Computed values

a-Si₃N₄ with an areal density of 4.3 per nm² for NH₂ and 4.3 per nm² for NH, reaction N-H* + Ru(tmm)(CO)3 → N-Ru(CO)3(tmm·H)* (Ru(tmm)(CO)3 = tricarbonyl(trimethylenemethane)ruthenium) at a full inhibitor layer of 1,2-ethanedithiol (bound by ethanedithiol + NH2* → C2H5S2* + NH3; 3.4 per nm²), less one molecule per cell,, 1.16 nm² cell / HSE06-D3(BJ)//r²SCAN+rVV10 (remark: not checked against measurements; its edge-sharing tetrahedra may be unusually reactive; one patch of a glass that a learned potential made; the reference layer relaxed to a lower form; the slab has a lower form) / reaction energy from the separated reactants to the adsorbed products: 0.29 eV
pristine Cu(111), reaction [C5H4N]* + Ru(chd)(CO)3 → [C5H4N]Ru(chd)(CO)2* + CO (Ru(chd)(CO)3 = tricarbonyl(1,3-cyclohexadiene)ruthenium) at a full inhibitor layer of pyridine (bound by pyridine → C5H4N* + ½ H2; 4.7 per nm²), 1.48 nm² cell / r²SCAN+rVV10 (remark: not checked against measurements; a surface atom is drawn up, over an unknown barrier; from a constrained structure, not a true saddle) / transition-state energy relative to the separated reactants: 3.17 eV / surface reaction barrier starting from the adsorbed state: 3.62 eV
methylated amorphous SiO2 (a model of SiOCH), with 2.8 Si-CH3 and 1.4 OH per nm², dicobalt hexacarbonyl tert-butylacetylene adsorbed on a full inhibitor layer of (dimethylamino)trimethylsilane (bound by SiMe3(NMe2) + H* → SiC3H9* + C2H7N; 0.7 per nm²), 1.45 nm² cell / rev-vdW-DF2//r²SCAN+rVV10 (remark: not checked against measurements; one patch of a glass that a learned potential made; the slab may have a lower form) / molecular adsorption energy, E(surface + molecule) − E(surface) − E(molecule): -0.64 eV
TiN(111), with a full layer of O in the places of the next N, and H on one O in three, reaction O-H* + Hf(OiPr)4 → O-Hf(OiPr)3* + iPrOH (Hf(OiPr)4 = tetraisopropoxohafnium), 1.62 nm² cell / rev-vdW-DF2//r²SCAN+rVV10 (remark: r2SCAN+rVV10 missed its lab check on barriers; a lower path may exist) / surface reaction barrier starting from the adsorbed state: 0.11 eV / transition-state energy relative to the separated reactants: -2.41 eV
pristine Ru(0001), reaction CCTBA → CCTBA* (between the inhibitors; CCTBA = dicobalt hexacarbonyl tert-butylacetylene) at a full inhibitor layer of (dimethylamino)trimethylsilane (bound by SiMe3(NMe2) → SiC5H14N* + ½ H2; 1.9 per nm²), 1.57 nm² cell / optB88-vdW//r²SCAN+rVV10 (remark: not checked against measurements; other bonds change too; the inhibitors move aside, over an unknown barrier) / reaction energy from the separated reactants to the adsorbed products: -3.16 eV
aminated monoclinic HfO2(001), with 3.8 bridging NH2 and 3.8 bridging OH per nm², MoF6 adsorbed, 1.06 nm² cell / transition-state theory on HSE06-D3(BJ)//r²SCAN+rVV10 (remark: not checked against measurements; includes a surface proton's move; the slab has a lower form) / Arrhenius activation energy of molecular desorption at 250 °C: 1.22 eV / log10[k_des,mol (s⁻¹)] at 150 °C: 3.2 / log10[k_des,mol (s⁻¹)] at 250 °C: 6.0 / log10[k_des,mol (s⁻¹)] at 350 °C: 7.9 / log10[k_des,mol (s⁻¹)] at 450 °C: 9.2
Si₀.₅Ge₀.₅(100)-(2×1) with the dangling bond of each dimer atom saturated by one H, reaction Ge-H* + MoCl5 → Ge-MoCl4* + HCl, 1.22 nm² cell, gas at 10 Pa / transition-state theory on r²SCAN+rVV10 (remark: this method missed its lab check on sticking probabilities; one random arrangement of the alloy) / log10 of net reaction events per site per second at 150 °C, disregarding competing reactions: 2.5 / log10 of net reaction events per site per second at 250 °C, disregarding competing reactions: 2.0 / log10 of net reaction events per site per second at 350 °C, disregarding competing reactions: 1.7 / log10 of net reaction events per site per second at 450 °C, disregarding competing reactions: 1.4
OH-terminated a-MoO₃ (4.1 OH/nm²) as a model for molybdenum native oxide, reaction RuCp2 → Ru(C5H5)* + C5H5* (RuCp2 = bis(cyclopentadienyl)ruthenium), 1.46 nm² cell, gas at 10 Pa / transition-state theory on rev-vdW-DF2//r²SCAN+rVV10 (remark: this method missed its lab check on sticking probabilities; a higher saddle may lie on the way; a lower path may exist; a structure isn't fully relaxed; an electron probably moves on adsorption; one patch of a glass that a learned potential made; the adsorbed molecule is an ion; the path was followed in a higher electronic state; the product can fall back, so it assumes a further step that takes 1 s; the saddle covers only part of the step; with estimated vibrations) / log10 of net reaction events per site per second at 150 °C, disregarding competing reactions: -35.1 / log10 of net reaction events per site per second at 250 °C, disregarding competing reactions: -30.9 / log10 of net reaction events per site per second at 350 °C, disregarding competing reactions: -28.1 / log10 of net reaction events per site per second at 450 °C, disregarding competing reactions: -26.0
bare WC(0001) with W termination, tricarbonyl(trimethylenemethane)ruthenium adsorbed, 0.88 nm² cell / optB88-vdW//r²SCAN+rVV10 (remark: not checked against measurements; the adsorbed molecule has a nearly broken bond) / molecular adsorption energy, E(surface + molecule) − E(surface) − E(molecule): -5.58 eV
a-Al₂O₃ with a surface OH coverage of 7.2 per nm², bis(acetylacetonato)dioxomolybdenum adsorbed on a full inhibitor layer of acetylacetone (enol) (bound by Hacac + OH* → C5H7O2* + H2O; 3.6 per nm²), 1.11 nm² cell / transition-state theory on HSE06-D3(BJ)//r²SCAN+rVV10 (remark: not checked against measurements; crowded by its periodic images; one patch of a glass that a learned potential made; the slab has a lower form; with estimated vibrations) / Arrhenius activation energy of molecular desorption at 250 °C: 0.74 eV / log10[k_des,mol (s⁻¹)] at 150 °C: 9.8 / log10[k_des,mol (s⁻¹)] at 250 °C: 11.5 / log10[k_des,mol (s⁻¹)] at 350 °C: 12.6
bare W(110), reaction MoF6 → MoF5* + F* at a full inhibitor layer of ethanol (bound by EtOH → C2H5O* + ½ H2; 6.7 per nm²), less one molecule per cell,, 1.48 nm² cell, gas at 10 Pa / transition-state theory on r²SCAN+rVV10 (remark: not checked against measurements; each molecule is taken to wait as the bound ion; from a constrained structure, not a true saddle; the adsorbed precursor is ionized, so this holds only at about one per cell; the inhibitors move aside, over an unknown barrier; the reference layer relaxed to a lower form; the top may be a constrained point on the way into the layer; with estimated vibrations) / log10(ν / s⁻¹) of the reaction out of the adsorbed state at 400 °C: 12.2 / log k (base 10, k in s⁻¹) for the surface reaction from the adsorbed state at 400 °C: 5.5
pristine Mo(110), reaction [C4H7O]* + Ru(tmm)(CO)3 → [C4H7O]Ru(tmm)(CO)2* + CO (Ru(tmm)(CO)3 = tricarbonyl(trimethylenemethane)ruthenium) at a full inhibitor layer of butanal (bound by butanal → C4H7O* + ½ H2; 5.9 per nm²), less one molecule per cell,, 1.54 nm² cell, gas at 10 Pa / transition-state theory on r²SCAN+rVV10 (remark: not checked against measurements; from a constrained structure, not a true saddle; with estimated vibrations) / log k (base 10, k in s⁻¹) for the surface reaction from the adsorbed state at 250 °C: -16.7